formula, symmetry, theory, cell volume per atom [A^3/atom]
CaGaSb, No. 62, r²SCAN+rVV10, 28
NaOsH2Cl8, No. 12, r²SCAN+rVV10, 23
La2MnRh2, No. 71, r²SCAN, 22
RbV3O8, No. 11, r²SCAN, 14